Simulation summary

pristine Ta(110), surface Ta atom (bonded to H and 10 Ta; level with the adsorbate-free surface's top heavy atom) beside reacted AlMe2Cl (split into C2H5Al (on Ta), H (on Ta) and Cl (on Ta)), at a coverage of 0.81/nm²; r²SCAN ΔSCF on r²SCAN+rVV10 geometries (remark: its lab check passed, but had no case like this; other products may be lower); Ta 4f7/2 binding energy (referenced to the Fermi level, calibrated to one measured line): 21.87 eV; Ta 4f7/2 relative binding energy (substrate line set to zero): 0.30 eV; Ta 4f7/2 CLS in the initial-state approximation, relative to the substrate peak: 0.36 eV; screening component of the substrate-referenced tantalum 4f7/2 binding-energy shift: -0.06 eV
TiO2(001) (anatase, hydroxylated, terminal OH at 4.7 nm⁻²), Ta atom (in C10H31N5Ta; bonded to 5 N, and to O of the surface) of reacted Ta(NMe2)5 (turned into C10H31N5Ta (with H from the slab, on O)), at a coverage of 0.78/nm²; HSE06 ΔSCF on r²SCAN+rVV10 geometries (remark: its lab check passed, but had no case like this; the real surface's full reconstruction is left out; its calibration, in a metal, may not carry over; other products may be lower; less sure for a transition metal in a compound); Ta 4f7/2 core ionization energy (relative to the vacuum level of the surface with no adsorbate, calibrated using one experimental peak): 29.83 eV
HfO2(001) (monoclinic, hydroxylated, bridging OH at 7.6 nm⁻²), Ta atom (in C8H24N4Ta; bonded to 4 N, and to 3 O of the surface) of the adsorbed product of the step O-H* + Ta(NMe2)5 → O-Ta(NMe2)4* + HNMe2, at a coverage of 0.95/nm²; HSE06 ΔSCF on r²SCAN+rVV10 geometries (remark: its lab check passed, but had no case like this; its calibration, in a metal, may not carry over; the product may have lower forms; less sure for a transition metal in a compound); Ta 4f7/2 core ionization energy (relative to the vacuum level of the surface with no adsorbate, calibrated using one experimental peak): 30.48 eV
distorted, bare (100) slab of cubic TaN, surface Ta atom (bonded to 5 N, and to N of the adsorbate; 0.5 Å below the adsorbate-free surface's top heavy atom; one of 2 alike) beside intact adsorbed Sn(NMe2)4, at a coverage of 0.65/nm²; RPBE ΔSCF on r²SCAN+rVV10 geometries (remark: its lab check passed, but had no case like this; the thin slab distorts; the surface is metastable, as it has a lower form; the slab is probably too thin, so it may be 0.4 eV off; its calibration, in a metal, may not carry over; at best metastable, as a reacted form is lower); Ta 4f7/2 binding energy (referenced to the Fermi level, calibrated to one measured line): 23.75 eV
amorphous InGaZnO4 surface at a coverage of 6.9 OH per nm², Ta atom (in C6H18N3Ta; bonded to 3 N, and to 2 O of the surface) of the adsorbed product of the step O-H* + O-Ta(NMe2)4* → (O)2Ta(NMe2)3* + HNMe2 (earlier: Ta(NMe2)5 binds at O-H and loses NMe2 as HNMe2), at a coverage of 0.86/nm²; HSE06 ΔSCF on r²SCAN+rVV10 geometries (remark: its lab check passed, but had no case like this; one small patch, and a learned potential made the glass; the surface is metastable, as it has a lower form; its calibration, in a metal, may not carry over; the product may have lower forms; less sure for a transition metal in a compound); Ta 4f7/2 core ionization energy (relative to the vacuum level of the surface with no adsorbate, calibrated using one experimental peak): 30.37 eV
α-cristobalite SiO2(101) with 4.9 single silanols per nm², Ta atom (bonded to 5 I, and to O of the surface) of intact adsorbed TaI5, coverage 0.61 per nm²; PBEsol ΔSCF on r²SCAN+rVV10 geometries (remark: its lab check passed, but had no case like this; its calibration, in a metal, may not carry over; less sure for a transition metal in a compound); Ta 4f7/2 core ionization energy (relative to the vacuum level of the surface with no adsorbate, calibrated using one experimental peak): 31.47 eV
amorphous Ta2O5 surface at a coverage of 4.7 OH per nm², surface Ta atom (bonded to 5 O, and to N of the adsorbate; 3.8 Å below the adsorbate-free surface's top heavy atom) beside intact adsorbed aniline, at a coverage of 0.79/nm²; PBEsol ΔSCF on r²SCAN+rVV10 geometries (remark: its lab check passed, but had no case like this; one small patch, and a learned potential made the glass; the surface is metastable, as it has a lower form; its calibration, in a metal, may not carry over; less sure for a transition metal in a compound); Ta 4f7/2 core ionization energy (relative to the vacuum level of the surface with no adsorbate, calibrated using one experimental peak): 30.19 eV
amorphous Al2O3 with 7.2 OH per nm², Ta atom (bonded to 4 N, and to O of the surface) of intact adsorbed Ta(NtBu)(NEt2)3, coverage 0.45 per nm²; HSE06 ΔSCF on r²SCAN+rVV10 geometries (remark: its lab check passed, but had no case like this; one small patch, and a learned potential made the glass; the surface is metastable, as it has a lower form; its calibration, in a metal, may not carry over; at best metastable, as a reacted form is lower; less sure for a transition metal in a compound); Ta 4f7/2 core ionization energy (relative to the vacuum level of the surface with no adsorbate, calibrated using one experimental peak): 28.69 eV